First-principles data

According to LDA on r2SCAN+rVV10 geometries, a Wulff-shaped particle of α (corundum, R-3c) Ga2O3 (bare, from bulk and surface energies alone) (remark: the same calculation in r2SCAN+rVV10 missed its lab check; probably wrong, as the bulk phases come out in the wrong order) has an equivalent sphere diameter above which it is more stable than the β (C2/m) phase (at that phase's density) of 32 nm.